First-principles data

With r2SCAN+D3(BJ), we obtain for S substituting for C (site 3 of 3) in rhombohedral Ti8C5 (R-3m) (1 in 10) (remark: doubtful: the average over energy may be far from the value at the Fermi level itself, and can even change the other way) a density of states within about 0.4 eV of the Fermi level of 0.473 states/eV per atom.